Computed values

* CoPtCu2 in P4mm, tetragonal: GGA-PBEsol Drude plasma frequency for light polarized along c 5.232 eV, orientation-averaged ρλ product 9.857 10⁻¹⁶ Ω m², in-plane ρλ product 8.847 10⁻¹⁶ Ω m², ρ0λ along c 12.77 10⁻¹⁶ Ω m²
* TiCoNiAg in P4mm, tetragonal: GGA-PBE Drude plasma frequency for light polarized along c 2.655 eV, orientation-averaged ρλ product 29.35 10⁻¹⁶ Ω m², in-plane ρλ product 27.43 10⁻¹⁶ Ω m², ρ0λ along c 34.13 10⁻¹⁶ Ω m²
* vanadium disulfide in R3m, rhombohedral: PBE+D3(BJ) Drude plasma frequency for light polarized along c 1.598 eV, orientation-averaged ρλ product 24.76 10⁻¹⁶ Ω m², in-plane ρλ product 18.00 10⁻¹⁶ Ω m², ρ0λ along c 99.74 10⁻¹⁶ Ω m²
* PtNi2 in I4/mmm, tetragonal: GGA-PBEsol Drude plasma frequency for light polarized along c 6.447 eV, orientation-averaged ρλ product 4.776 10⁻¹⁶ Ω m², in-plane ρλ product 4.528 10⁻¹⁶ Ω m², ρ0λ along c 5.363 10⁻¹⁶ Ω m²
* fct CoPt: GGA-PBEsol Drude plasma frequency for light polarized along c 6.614 eV, orientation-averaged ρλ product 5.965 10⁻¹⁶ Ω m², in-plane ρλ product 5.617 10⁻¹⁶ Ω m², ρ0λ along c 6.808 10⁻¹⁶ Ω m²
* W2CrN3 in P-6m2, hexagonal: GGA-PBE (remark: not the ground state; doubtful) Drude plasma frequency for light polarized along c 3.990 eV
* TiCuAl2 in R3m, rhombohedral: GGA-PBE (remark: doubtful) Drude plasma frequency for light polarized along c 2.344 eV
* PtPdNi2 in I4/mmm, tetragonal: GGA-PBE Drude plasma frequency for light polarized along c 5.693 eV, orientation-averaged ρλ product 5.975 10⁻¹⁶ Ω m², in-plane ρλ product 5.645 10⁻¹⁶ Ω m², ρ0λ along c 6.763 10⁻¹⁶ Ω m²
* RuCo2 in P-3m1, trigonal: GGA-PBEsol (remark: not the ground state) Drude plasma frequency for light polarized along c 6.618 eV, orientation-averaged ρλ product 4.277 10⁻¹⁶ Ω m², in-plane ρλ product 3.966 10⁻¹⁶ Ω m², ρ0λ along c 5.074 10⁻¹⁶ Ω m²
* CoPt2Fe in I-4m2, tetragonal: GGA-PBEsol Drude plasma frequency for light polarized along c 5.274 eV, orientation-averaged ρλ product 9.136 10⁻¹⁶ Ω m², in-plane ρλ product 9.912 10⁻¹⁶ Ω m², ρ0λ along c 7.899 10⁻¹⁶ Ω m²
* Pt2CoNi in I-4m2, tetragonal: GGA-PBEsol Drude plasma frequency for light polarized along c 4.915 eV, orientation-averaged ρλ product 7.194 10⁻¹⁶ Ω m², in-plane ρλ product 6.763 10⁻¹⁶ Ω m², ρ0λ along c 8.247 10⁻¹⁶ Ω m²
* Co2PdNi in P-6m2: GGA-PBE Drude plasma frequency for light polarized along c 5.206 eV, orientation-averaged ρλ product 6.941 10⁻¹⁶ Ω m², in-plane ρλ product 5.928 10⁻¹⁶ Ω m², ρ0λ along c 10.55 10⁻¹⁶ Ω m²
* MnPtCoPd in P4mm, tetragonal, at the lattice parameters of MnFeCoPd: GGA-PBEsol Drude plasma frequency for light polarized along c 5.340 eV, orientation-averaged ρλ product 6.745 10⁻¹⁶ Ω m², in-plane ρλ product 5.933 10⁻¹⁶ Ω m², ρ0λ along c 9.286 10⁻¹⁶ Ω m²
* WRhCo2 in P4/mmm, tetragonal: GGA-PBE Drude plasma frequency for light polarized along c 4.168 eV, orientation-averaged ρλ product 13.92 10⁻¹⁶ Ω m², in-plane ρλ product 15.14 10⁻¹⁶ Ω m², ρ0λ along c 11.98 10⁻¹⁶ Ω m²
* CdI2-type titanium ditelluride: PBE+D3(BJ) (remark: doubtful) Drude plasma frequency for light polarized along c 2.285 eV
* TiAlAs2 in P-4m2, tetragonal: GGA-PBE Drude plasma frequency for light polarized along c 1.868 eV, orientation-averaged ρλ product 26.34 10⁻¹⁶ Ω m², in-plane ρλ product 23.32 10⁻¹⁶ Ω m², ρ0λ along c 35.53 10⁻¹⁶ Ω m²
* CoPdNi2 in I4/mmm, tetragonal: GGA-PBE Drude plasma frequency for light polarized along c 5.672 eV, orientation-averaged ρλ product 6.245 10⁻¹⁶ Ω m², in-plane ρλ product 5.803 10⁻¹⁶ Ω m², ρ0λ along c 7.368 10⁻¹⁶ Ω m²
* TiTaRuCo in P4mm, tetragonal: GGA-PBE Drude plasma frequency for light polarized along c 3.933 eV, orientation-averaged ρλ product 12.48 10⁻¹⁶ Ω m², in-plane ρλ product 12.14 10⁻¹⁶ Ω m², ρ0λ along c 13.22 10⁻¹⁶ Ω m²
* TaBaSe2 in P-6m2, hexagonal: GGA-PBEsol (remark: doubtful) Drude plasma frequency for light polarized along c 1.457 eV, ρ0λ along c 76.50 10⁻¹⁶ Ω m²
* TiMo in P4/mmm, tetragonal: GGA-PBE Drude plasma frequency for light polarized along c 6.642 eV, orientation-averaged ρλ product 5.668 10⁻¹⁶ Ω m², in-plane ρλ product 5.586 10⁻¹⁶ Ω m², ρ0λ along c 5.839 10⁻¹⁶ Ω m²
* Co3Pd in P-6m2: GGA-PBE Drude plasma frequency for light polarized along c 5.315 eV, orientation-averaged ρλ product 7.400 10⁻¹⁶ Ω m², in-plane ρλ product 6.964 10⁻¹⁶ Ω m², ρ0λ along c 8.459 10⁻¹⁶ Ω m²
* Ru2IrCuAl2 in P4/mmm: GGA-PBE (remark: doubtful) Drude plasma frequency for light polarized along c 4.089 eV
* CuCoNi2 in P-6m2, hexagonal: GGA-PBEsol Drude plasma frequency for light polarized along c 6.023 eV, orientation-averaged ρλ product 5.835 10⁻¹⁶ Ω m², in-plane ρλ product 5.546 10⁻¹⁶ Ω m², ρ0λ along c 6.514 10⁻¹⁶ Ω m²
* CoNiCuAl in I-4m2, tetragonal: GGA-PBEsol Drude plasma frequency for light polarized along c 5.021 eV, orientation-averaged ρλ product 10.07 10⁻¹⁶ Ω m², in-plane ρλ product 11.23 10⁻¹⁶ Ω m², ρ0λ along c 8.347 10⁻¹⁶ Ω m²